Simulation summary

Al4Ir3 (#12) | PBEsol | mean first-shell distance ⟨R⟩ for the Ir site 2.597 Å
Ni2IrGeSi2 (#6) | PBEsol | mean first-shell distance ⟨R⟩ for the Ir site 2.564 Å